First-principles data

Compound & Space group & Case & Theory & Formation energy of a close antisite pair [eV] \\
\hline
SrZnPF & P4/nmm & Sr and Zn on each other's sites, charge: 0 & r2SCAN & 6.43 \\